First-principles data

Measurements on ZnAl2S4 (layered hexagonal) find a band gap of 4.36 eV. According to r2SCAN+rVV10, ZnAl2S4 (space group Pc, monoclinic) has a calculated bandgap of 3.87 eV.